Simulation summary

[HISS] monoclinic HfO₂ [P2₁/c, No. 14], C incorporated on the O sublattice, O site, CN = 3 (Hf), d_avg = 2.08 Å, M = 1 μB (q = +1), 0 μB (q = 0), metastable at q = 0 (remark: it has rearranged away from the named sites; one charge is never the lowest (negative U); the host also self-traps holes; such values missed their lab check): vertical PL energy, valence band hole captured by the defect at q = 0 = 2.54 eV, vertical photoionisation energy for hole release from charge state +1 = 5.59 eV
[DFT (r2SCAN)] Si-I, substitutional Ta impurity, spin magnetic moments of 1 and 2 μB in charge states 0 and -1, respectively (remark: such energies were too low in their lab check): Eem for electron capture at q = 0 (vertical, if radiative) = 0.23 eV, vertical optical transition energy for electron ionization at q = -1 = 0.29 eV, vertical PL energy, valence band hole captured by the defect at q = -1 = 0.48 eV, vertical photoionisation energy for hole release from charge state 0 = 0.54 eV
[DFT (r2SCAN)] β-Si₃N₄, antisite N on the Si sublattice, spin magnetic moments of 0 and 1 μB in charge states +1 and 0, respectively (remark: such energies were too low in their lab check): Eem for electron capture at q = +1 (vertical, if radiative) = 2.27 eV, vertical photoionisation energy for hole release from charge state +1 = 2.72 eV
[DD-r2SCAN] 4H-SiC [P6₃mc, No. 186], F incorporated on the C sublattice next to a Si-site vacancy, hexagonal C site plus cubic (k) Si site, M(q = 0) = 1 μ_B, M(q = -1) = 0 μ_B (remark: such values missed their lab check): Eem for electron capture at q = 0 (vertical, if radiative) = 0.87 eV, vertical optical transition energy for electron ionization at q = -1 = 1.67 eV, vertical PL energy, valence band hole captured by the defect at q = -1 = 1.83 eV, vertical photoionisation energy for hole release from charge state 0 = 2.64 eV
[DFT (r2SCAN)] α-quartz SiO₂ [P3₂21, No. 154], Mg incorporated on the Si sublattice, spin magnetic moments of 1 and 0 μB in charge states +1 and 0, respectively (remark: it has rearranged away from the named sites; the same atoms are lower as another defect; the spin is unsure; such energies were too low in their lab check): Eem for electron capture at q = +1 (vertical, if radiative) = 5.21 eV, vertical photoionisation energy for hole release from charge state +1 = 1.40 eV
[DD-r2SCAN] hexagonal GaN, Sc incorporated on the Ga sublattice next to a N-site vacancy, spin magnetic moments of 0 and 1 μB in charge states +1 and 0, respectively (remark: such values missed their lab check): Eem for electron capture at q = +1 (vertical, if radiative) = 0.18 eV, vertical optical transition energy for electron ionization at q = 0 = 1.51 eV, vertical PL energy, valence band hole captured by the defect at q = 0 = 2.18 eV, vertical photoionisation energy for hole release from charge state +1 = 3.51 eV